DFT results

- Ga2Rh3La2 [Cmcm, #63]: r2SCAN real dielectric function ε1(633 nm) -1.4, imaginary part of the dielectric constant at a wavelength of 633 nm 24
- YPd15Bi4 [P4/mmm]: r2SCAN real dielectric function ε1(633 nm) -5.2, imaginary part of the dielectric constant at a wavelength of 633 nm 34
- PtIrRuTa [Pmmm, #47]: r2SCAN real dielectric function ε1(633 nm) 24, imaginary part of the dielectric constant at a wavelength of 633 nm 35
- Pd9ScTe2 [P4/mmm, #123]: r2SCAN real dielectric function ε1(633 nm) -0.40, imaginary part of the dielectric constant at a wavelength of 633 nm 26
- AlAg3Pd4 [I4/mmm, #139]: r2SCAN real dielectric function ε1(633 nm) -6.0, imaginary part of the dielectric constant at a wavelength of 633 nm 18
- Mo3Al2C [P4132]: r2SCAN real dielectric function ε1(633 nm) -4.1, imaginary part of the dielectric constant at a wavelength of 633 nm 21
- GaAg3Y2 [Pmm2, #25]: r2SCAN real dielectric function ε1(633 nm) -7.8, imaginary part of the dielectric constant at a wavelength of 633 nm 13
- Ta2CuP [P21/m]: r2SCAN real dielectric function ε1(633 nm) 4.6, imaginary part of the dielectric constant at a wavelength of 633 nm 22
- MoV2Zr [Immm, #71]: r2SCAN real dielectric function ε1(633 nm) 0.03, imaginary part of the dielectric constant at a wavelength of 633 nm 28
- InZn2Sr [Pmma, #51]: r2SCAN real dielectric function ε1(633 nm) -9.1, imaginary part of the dielectric constant at a wavelength of 633 nm 21
- Pt2PdPu [P4/mmm, #123]: r2SCAN real dielectric function ε1(633 nm) 25, imaginary part of the dielectric constant at a wavelength of 633 nm 23
- In3Ag2La [C2/m, #12]: r2SCAN real dielectric function ε1(633 nm) -9.5, imaginary part of the dielectric constant at a wavelength of 633 nm 24
- BaAu2Zn2In [P-3m1]: r2SCAN real dielectric function ε1(633 nm) -2.3, imaginary part of the dielectric constant at a wavelength of 633 nm 19
- Ir2HfScCa [I-4m2, #119]: r2SCAN real dielectric function ε1(633 nm) 6.0, imaginary part of the dielectric constant at a wavelength of 633 nm 18
- Ru6NiTa5 [Immm, #71]: r2SCAN real dielectric function ε1(633 nm) 13, imaginary part of the dielectric constant at a wavelength of 633 nm 31
- Au2Ag5Pd [Cm, #8]: r2SCAN real dielectric function ε1(633 nm) -11, imaginary part of the dielectric constant at a wavelength of 633 nm 8.7
- SnRh6W [P4/mmm, #123]: r2SCAN real dielectric function ε1(633 nm) 2.4, imaginary part of the dielectric constant at a wavelength of 633 nm 44
- Al4Ni5Zr [P4/mmm, #123]: r2SCAN real dielectric function ε1(633 nm) -1.2, imaginary part of the dielectric constant at a wavelength of 633 nm 10
- PtLaGe [P-6m2, #187]: r2SCAN real dielectric function ε1(633 nm) -4.6, imaginary part of the dielectric constant at a wavelength of 633 nm 11
- InMg4Ba [Cmcm, #63]: r2SCAN real dielectric function ε1(633 nm) -5.2, imaginary part of the dielectric constant at a wavelength of 633 nm 22
- Al7Au3Tb [R-3c, #167]: r2SCAN real dielectric function ε1(633 nm) 7.4, imaginary part of the dielectric constant at a wavelength of 633 nm 33
- Mg2PtGa2 [C2/m]: r2SCAN real dielectric function ε1(633 nm) -12, imaginary part of the dielectric constant at a wavelength of 633 nm 16
- Pd7MnTe2 [I4/mmm, #139]: r2SCAN real dielectric function ε1(633 nm) -6.1, imaginary part of the dielectric constant at a wavelength of 633 nm 25
- Cu2ZrSc3 [P4mm, #99]: r2SCAN real dielectric function ε1(633 nm) -3.9, imaginary part of the dielectric constant at a wavelength of 633 nm 18